Simulation summary

## AgPd₃Ba₂Sb₄ [P-4m2], neutral point defect Agᵢ, 30 atoms per supercell, pure elements as reference
optB88-vdW results
remark: doubtful: it includes the strain energy of another functional's geometry
defect formation energy: 1.71 eV

## AlZnCu₂Sc₄ [R-3m], neutral point defect V_{Cu}, 32-atom supercell
r²SCAN results
mean outward relaxation of the nearest neighbours around the defect: -0.013 Å
maximum host-atom displacement: 0.189 Å

## orthorhombic PtSi, point defect Re_{Pt}, substituted fraction x = 1/16
r²SCAN results
⟨d⟩ from the doped site to its 10 NNs: 2.649 Å
relative change in volume per atom: -0.407 %

## Ca2AgAuAs2 [P-6m2], (11-20) surface, 6.6 Å film
r²SCAN results
IP: 4.44 eV

## Sn₈AgCu [C222]
r²SCAN results
density of states N(E) averaged over approximately EF ± 0.4 eV: 0.420 states/eV per atom
formation energy referenced to the Ccce phases of AgSn₄ and CuSn₄: 1.260 meV atom⁻¹

## MoW₅V₆ [Immm], (001) face, film thickness 6.4 Å
r2SCAN+SOC results
remark: doubtful: it includes the strain energy of another functional's geometry
surface energy: 3.24 J/m^2

## Zn₂Ir₂B [P4/mbm], (100) face, film thickness 8.5 Å
HSE results
remark: doubtful
density of states N(E) averaged over approximately EF ± 0.2 eV: 0.216 states/eV per atom

## ordered Ta₀.₅Nb₀.₅As₀.₅P₀.₅ [Cc], neutral point defect V_{Ta} (site 2 of 2), 32-atom supercell
HSE results
theoretical energy of the lowest unoccupied state relative to the highest occupied state: 0.000 eV

## Sn₄AgAuNi₂ [C2/m], (010) face, film thickness 4.1 Å
GGA-PBEsol results
surface energy: 0.96 J/m^2

## Cd3Hg2S3Se2 [C2], (100) surface, 4.7 Å film
DFT-LDA results
remark: doubtful: it includes the strain energy of another functional's geometry
surface energy: 0.57 J/m^2

## Ir₂Nb₂Mg [P4/mbm], (100) face, film thickness 15.3 Å
HSE results
theoretical E_gap: 0.00 eV

## Co₂Zr₃Mg [P4/mmm]
GGA-PBEsol results
isotropic aggregate VS: 2.395 km s⁻¹
Debye temperature (elastic): 305.4 K

## ordered Sn₀.₂₅Ge₀.₇₅ [Imm2]
r2SCAN+D3(BJ) results
density of states N(E) averaged over approximately EF ± 0.2 eV: 0.030 states/eV per atom

## Mn2AlSi [P4/mmm], (110) surface, 6.1 Å film
PET-OMat-S (machine-learned potential) results
surface energy: 1.61 J/m^2

## Cd2Zn3S5 [C2]
HSE results
theoretical E_gap: 2.69 eV

## Nb2GaC MAX phase [P63/mmc]
HSE12s results
density of states N(E) averaged over approximately EF ± 0.4 eV: 0.339 states/eV per atom

## WMo4S10 [Cm], sheet, 2 layers
HSE12 results
remark: doubtful
IP: 6.04 eV

## A15 V3Ge [Pm-3n], Nb substituting for Ge, 1 in 8
r2SCAN+SOC results
density of states N(E) averaged over approximately EF ± 0.4 eV: 1.061 states/eV per atom

## SnZnTl₂Se₄ [I-42m], (100) face, film thickness 12.0 Å
r2SCAN+SOC results
remark: doubtful: it includes the strain energy of another functional's geometry
surface energy: 0.20 J/m^2

## Zn₃Ru₆VNb₂ [Immm]
HSE results
theoretical E_gap: 0.00 eV

## In₂Zr [I4₁/amd], (001) face, film thickness 20.3 Å
r²SCAN results
theoretical E_gap: 0.00 eV

## KCuTe, (11-20) film, about 11 Å thick (on the ordered crystal's own axes)
HISS results
theoretical E_gap: 2.50 eV

## YbLaSeS₂ [Cmc2₁]
HSE results
remark: doubtful: it includes the strain energy of another functional's geometry
formation energy referenced to the Cmcm phases of LaYbS₃ and LaYbSe₃: -11.43 meV atom⁻¹

## MoWSnS₆ [Cm]
r2SCAN+D3(BJ) results
avg. distance from S to its 2 NNs: 2.451 Å

## Ga₃Pt₄Ba₂Sb [C222], point defect La_{Ba}, substituted fraction x = 1/6
SevenNet-0 (machine-learned potential) results
substitution energy: -0.81 eV

## SrTiO3 [P21/m], (100) surface, 5.4 Å film
GGA-PBEsol results
conduction band minimum below the vacuum level: 1.49 eV
experiment: SrTiO3 (Pm-3m): electron affinity = 3.9 eV

## ordered PdTeSe₀.₅S₀.₅, point defect B_{Se} in a sheet, substituted fraction x = 1/4
optB88-vdW results
remark: doubtful
work function φ: 6.18 eV

## Sb₂OSTe [C2/m]
rev-vdW-DF2 results
V/N: 24.6 A^3/atom

## MnSb2 [Pa-3], (001) surface, 12.9 Å film
r²SCAN results
remark: doubtful
surface energy: 0.52 J/m^2

## SnNiRhHf [F-43m], neutral point defect Ni_{Sn}, 32 atoms per supercell, pure elements as reference
rMS-RPBEl results
remark: doubtful: it includes the strain energy of another functional's geometry
defect formation energy: 1.24 eV

## ordered CaZnSi₀.₅Ge₀.₅ [P-6m2], (11-20) face, film thickness 4.2 Å
MGGAC results
conduction band minimum below the vacuum level: 2.97 eV

## Sr3Au4Cu2 [C2/m]
HSE results
density of states N(E) averaged over approximately EF ± 0.4 eV: 0.327 states/eV per atom